| Compound | Space group | System | Method | V/N [Å^3/atom] |
|---|---|---|---|---|
| BaCuO2 | Cmmm | -0.8% uniaxial strain along [010] | HSE06 | 15 |